First-principles data

Within one-shot HSE06 on r2SCAN+rVV10 orbitals and geometries, a free-standing (111) film of 5 cation layers cut from polar orthorhombic (Pca21) HfO2 (polar axis c, with 4 H2O taken up on each face per 45 Å² cell) (remark: not checked against measurements; some molecules are loosely bound and turn easily; sensitive to the arrangement of H; the k-mesh can miss a band edge) is found to have a surface ionization energy at the positive end of the polarization of 5.07 eV, an ionization energy of the negative polar surface of 6.83 eV, a depth of the conduction band minimum below the vacuum level of the positive polar face of 0.86 eV, an electron affinity (negative polarization face) of 2.62 eV and a calculated bandgap (counting any surface states) of 4.21 eV.
a free-standing (111) film of 5 cation layers cut from monoclinic (P21/c) ZrO2 (with 3 H2O taken up on each face per 49 Å² cell) was studied in one-shot HSE06 on r2SCAN+rVV10 orbitals and geometries (remark: not checked against measurements; sensitive to the arrangement of H; the k-mesh can miss a band edge), where its E_vac − E_VBM averaged over both surfaces equals 7.49 eV, its depth of the conduction band minimum below the vacuum level, averaged over both faces equals 2.00 eV and its calculated bandgap (counting any surface states) equals 5.49 eV.